* orthorhombic Ti-V-Rh compound Ti6VRh5 (Cmmm): GAM (remark: doubtful: it includes the strain energy of another functional's geometry) ΔE_f -0.59 eV atom⁻¹
* hexagonal YNi6Ge6 (yttrium nickel germanide) (P6/mmm), (10-11) surface, 3.8 Å thick layer: HISS calculated band gap E_g 0.00 eV
* orthorhombic silicon monoselenide (SiSe) (Cmc2_1), 2D sheet, N = 2 layers: r²SCAN+D4 average electron effective mass 0.32 m_0
* BaSn2Te3 (Pmc21), neutral Sn-on-Te antisite (next to 2 Ba and 4 Sn), 24-atom cell, from the pure elements: DFT-LDA (remark: doubtful: it includes the strain energy of another functional's geometry) energy of formation 1.98 eV
* tetragonal YbFe4Ge2 (ytterbium iron germanide) (P4_2/mnm), (100) surface, 10.6 Å thick layer: rMS-RPBEl vacuum work function 4.21 eV
* monoclinic Cs2PdSeTe (Cm), point defect Br(Te), 1 of 7 replaced: r²SCAN+D3(BJ) (remark: doubtful: it includes the strain energy of another functional's geometry) energy of substitution -0.40 eV
* monoclinic Ba3NF3 (P2_1/m): PET-MAD-S 1.6 (machine-learned potential) cell volume per atom 23.0 Å³/atom
* ecandrewsite (zinc metatitanate), (10-11) surface, 8.4 Å thick layer: hybrid DFT (HSE06) ionization potential 7.73 eV
* monoclinic Ca2RuSi2 (calcium ruthenium silicide) (C2/m), point defect Ga(Si) (3-fold site), 1 of 12 replaced: WC electronic density of states near the Fermi level (within about 0.4 eV) 0.536 states/eV per atom
* orthorhombic yttrium tantalate (YTaO4) (Pmn2_1), (110) surface, 9.7 Å thick layer: DFT (r2SCAN) (remark: doubtful: the cells may differ in a second way, such as a distortion that only some of them made, so their differences needn't come from the stated change) electron affinity (EA) 2.35 eV
* orthorhombic Mg2PdO4 (magnesium palladium oxide) (Cmmm): DFT (r2SCAN) ΔE_f -1.95 eV atom⁻¹
* monoclinic ordered ZnSiP0.5As1.5 (C2): DFT (PBEsol) isotropic shear modulus μ (Hill approximation) 46.90 GPa, E_Hill 117.6 GPa, isotropic Poisson ratio (VRH) 0.254, isotropic aggregate V_P 5.656 km/s, shear sound speed (polycrystalline) 3.248 km/s, Debye temperature from elastic constants 391.4 K
* Ta5S8 (tantalum sulfide), point defect W(Ta) (site 1 of 3) in a sheet, 1 of 10 replaced: vdW-DF2 (remark: doubtful: it includes the strain energy of another functional's geometry) energy of substitution 1.39 eV
* rhombohedral Ba-Pd-Bi compound BaPd2Bi3 (R-3m), point defect C(i)[0], 24-site supercell, all Δμ = 0 relative to the elemental phases: PET-MAD-S 1.6 (machine-learned potential) energy of formation 5.01 eV
* Ba2Sr2Se3Te (I4/mmm): DD-r²SCANH calculated band gap E_g 3.19 eV
* Hf10In3Sb3 (P-62m), Sn substituting for In, 1 in 6: DFT-LDA electronic density of states near the Fermi level (within about 0.4 eV) 0.673 states/eV per atom